Computed values

When Hg2Cd3S4Se in R3m, No. 160 ((0001) plane strained biaxially by +3%, remaining dimensions unchanged) is calculated with Stillinger-Weber (force field) (remark: without LO-TO splitting), the ω_max(Γ) is 355 cm-1.